First-principles data

compound, space group, case, functional, remark, result
"substrate-free ZrO2 film with a thickness of 8 cation layers, cut parallel to the (001) plane of the polar Pca21 crystal", -, "polar c axis, F⁻ adsorption on the positive face and F-for-O substitution on the negative face, 1 of each per 27 Å² surface cell", HSE06 on r2SCAN+rVV10 geometries, "not checked against measurements; rough, as the bare film leaves this phase", "formation energy per surface charge pair from the bare film and HF, with H2O as byproduct (negative values are favorable) -0.886 eV"
layered hexagonal (held flat) Zn0.67Mg0.33O with Al on 8.33% of the cation sites and compensating vacancies on 4.17% of the cation sites, -, "stress-free, one quasi-random Zn26Mg16Al4O48 cell", r2SCAN+rVV10, -, average Bader charge per Zn atom 1.30 e; average Bader charge per Mg atom 1.74 e; average Bader charge per Al atom 2.58 e; average Bader charge per O atom -1.50 e
amorphous InZnO_x (In/Zn = 1/3), -, "O atom (bonded to 3 In and 1 Zn at 1.97 to 2.36 Å), sample 7, generated by quenching, no defect introduced", r2SCAN with semicore states, such values missed their lab check; a learned potential made the glass, ¹⁷O C_Q 4.08 MHz
Ti-site Al at the (101) twin boundary in the C54 phase of TiSi2, -, "substituting on the most compressed Ti site, one solute atom per 0.80 nm², with a the shortest axis and c the longest", r2SCAN meta-GGA, not checked against measurements, impurity segregation energy with respect to a substitutional lattice site in bulk TiSi2 (negative if bound) 0.17 eV
amorphous InZnO_x (In/Zn = 5/1), -, "In atom (bonded to 4 O; 3.85 Å from the defect) at interstitial H (charge +1; as a hydroxyl; nearest metals In at 2.6 Å, In at 2.8 Å, In at 2.9 Å, In at 2.9 Å and In at 3.1 Å)", r2SCAN meta-GGA, "not checked against measurements; a learned potential made the glass; without the cell's charged background, about 0.2 eV higher per unit of positive charge; with the core hole its sign may differ", initial-state contribution to the In 1s binding energy shift from the average over In atoms in the defect-free film 0.49 eV; initial-state ΔBE(In 1s) vs. the same atom without the defect 0.04 eV
a-ZrF4, -, "ligand transfer F* + AlCl(CH3)2 → Cl* + AlF(CH3)2, which hands Cl to a top Zr atom (originally bonded to 6 F), surface unit cell of 1.39 nm²", ωB97M-V//r2SCAN+rVV10, not checked against measurements; one site of one small amorphous model, "E_ads before reaction (negative = bound) -1.60 eV; ΔE (separated reactants → separated products) 0.06 eV; ΔE from separated reactants to adsorbed products, prior to desorption -1.49 eV; desorption energy (E_des) of the gas-phase product 1.55 eV"
a-In–Ga–Zn–O with cation ratio In:Ga:Zn = 3:1:1, -, "O atom (bonded to 3 In and 1 Zn at 1.89 to 2.32 Å), sample 6, generated by quenching, no defect introduced", LAK on r2SCAN geometries, such values missed their lab check; a learned potential made the glass, ¹⁷O C_Q 1.72 MHz
(10-14) FeCl2, -, "reaction Fe* + 2 Cl* + 2 Hhfac(g) → Fe vacancy + Fe(hfac)2(g) + 2 HCl(g) at a top Fe atom (originally bonded to 5 Cl), surface unit cell of 1.50 nm²", HSE06-D3(BJ)//r2SCAN+rVV10, r2SCAN+rVV10 missed its lab check on which materials etch; includes a rearrangement of the surface; the vacancy's form may be peculiar to r2SCAN+rVV10, ΔE_rxn per atom removed (overall reaction) 2.94 eV
fluorinated α-phase Al2O3(0001) with 15.3 F per square nanometre, -, "ligand transfer F* + Zn(C2H5)2 → C2H5* + ZnF(C2H5), which hands C2H5 to a top Al atom (originally bonded to 3 O and 3 F), surface unit cell of 1.37 nm²", RPBE//r2SCAN+rVV10, not checked against measurements, "E_ads before reaction (negative = bound) 0.26 eV; ΔE (separated reactants → separated products) 2.20 eV; ΔE from separated reactants to adsorbed products, prior to desorption 1.56 eV; desorption energy (E_des) of the gas-phase product 0.63 eV"
"vacant O site with NH introduced, near the interface of amorphous Al2O3 on amorphous SiO2", -, "depth in a-Al2O3 = 1.2 Å, relative to interface 1", HISS, one site in one model; shallow levels aren't counted; the passivant doesn't stay bonded at the defect; the defect moves or rebonds away from this site; a more oxidized form may be more stable; a charge that is stable in HSE06 wasn't tried in r2SCAN, "stable defect charge at E_F − E_V = 0, with E_V that of a-Al2O3 6 e; stable charge q with the Fermi energy at the amorphous Al2O3 conduction-band edge 0.00 e"
unsupported (112) nanosheet comprising 8 cationic layers of t-HfO2 (P42/nmc), -, "Miller indices referred to a 3.6 × 3.6 × 5.2 Å cell, NH substituted for O, 1 per 36 Å² surface cell on each side", LDA on r2SCAN+rVV10 geometries, not checked against measurements; it may have no barrier to the lower form; only metastable, "surface formation energy (mean of both faces, relative to the crystal and free NH3 and H2O at 0 K) 2.22 J m⁻²; E_rel w.r.t. bulk monoclinic P21/c, NH3(g) and H2O(g) at 0 K 745.2 meV per cation"
H3PO4-mediated hydrolytic cleavage of the silicon–hydrogen bond of Si(SiH3)2(OH)-H (a molecular model of silicon) in water, -, "plus 3 explicit H2O, etchant conc. 1 M, proceeding associatively", LC-ωPBE-D3(BJ)/SMD//B3LYP-D4, this method missed its lab check; the change with temperature is unreliable, log10 of the per-bond transition state theory rate in s⁻¹ at 80 °C in 1 M etchant -4.6; log10 of the per-bond transition state theory rate in s⁻¹ at 160 °C in 1 M etchant -3.3
tungsten (W), "Im-3m, no. 229", "diffusion of the Ni(W)-V(W) complex, path: the lowest for long-range travel", r2SCAN meta-GGA, the same calculation in PBEsol missed its lab check, "migration volume (positive if pressure raises the barrier) 0.1 Å^3; dE_m/dε for in-plane biaxial strain, (110) plane (ε > 0 in tension, min. over orientations) -59 meV/%; dE_m/dε for in-plane biaxial strain, (110) plane (ε > 0 in tension, max. over orientations) 42 meV/%; (∂E_m/∂ε)_min over orientations, uniaxial stress along [100], tension positive -12 meV/%; upper limit over orientations of the slope of hopping barrier versus tensile strain, uniaxial loading along [100] 5 meV/%"
amorphous In-Ga oxide (In:Ga = 1:2), -, "Ga atom (bonded to 4 O; 3.93 Å from the defect) at interstitial H (charge -1; as H on metal; nearest metals Ga at 1.8 Å, In at 2.0 Å, In at 2.1 Å, Ga at 3.0 Å and Ga at 3.6 Å)", r2SCAN meta-GGA, such values missed their lab check; a learned potential made the glass; usually not the lowest form at this charge, NQCC C_Q for Ga-71 22.3 MHz; EFG asymmetry parameter η 0.40
O-site N with added H close to the a-Al2O3/a-In3GaZn2O8 interface, -, "depth in a-In3GaZn2O8 = 2.4 Å, relative to interface 1", HSE06 hybrid DFT, one site in one model, "spin-only total magnetic moment of the supercell, charge state +2 0.00 μ_B"
nickel monosilicide (NiSi), "Pnma, no. 62", "interstitial P (P(i)) diffusion, ground state P on an Si site with that Si atom ejected, highest saddle for diffusion in the (001) plane, P coordinated by 4 Ni and 2 Si, host Ni relaxed off lattice sites", r2SCAN meta-GGA, "rough, from a coarse k-mesh", relaxation volume 20.6 Å^3